Computed values

## Ag3OsBr9 [Cc]
r²SCAN+rVV10 results
average volume of silver atoms by Bader partitioning: 20.0 Å³
average volume of osmium atoms by Bader partitioning: 15.0 Å³
average volume of bromine atoms by Bader partitioning: 32.2 Å³

## FeAuSb6 [C2/m]
r²SCAN+rVV10 results
average volume of iron atoms by Bader partitioning: 13.5 Å³
average volume of gold atoms by Bader partitioning: 24.2 Å³
average volume of antimony atoms by Bader partitioning: 27.5 Å³

## TlIn2GaF6 [R-3]
r²SCAN results
average volume of thallium atoms by Bader partitioning: 29.3 Å³
average volume of indium atoms by Bader partitioning: 27.7 Å³
average volume of gallium atoms by Bader partitioning: 6.6 Å³
average volume of fluorine atoms by Bader partitioning: 14.5 Å³

## Zr$_3$Ti$_2$Bi$_3$ [P6$_3$/mcm]
r²SCAN results
average volume of zirconium atoms by Bader partitioning: 19.5 Å³
average volume of titanium atoms by Bader partitioning: 13.4 Å³
average volume of bismuth atoms by Bader partitioning: 30.6 Å³